First-principles data

Crystal	Space group	Functional	Plasma frequency ω_p [eV]	Square root of the mean-square Fermi velocity [×10⁵ m/s]	ρ·λ [×10⁻¹⁶ Ω m²]	Minimum plasma energy ħω_p [eV]	Maximum Drude plasma frequency [eV]	ρ × λ (best axis) [×10⁻¹⁶ Ω m²]
PaPo₃Rb	P6₃/mmc	r2SCAN+rVV10	0.60	1.99	344	0.52	0.63	297